First-principles data

- hexagonal NaCuSnSe<sub>2</sub> in P6<sub>3</sub>mc, No. 186: DFT-HSE06 volume per atom 23.6 Å³ per atom
- monoclinic cesium trichlorochromate(II) (CsCrCl<sub>3</sub>) in C2/c, No. 15: r2SCAN+U fit to orders Curie–Weiss temperature Θ<sub>CW</sub> from exchange parameters fitted to magnetic orderings -155 K, T_N^MF (total-energy mapping) 149 K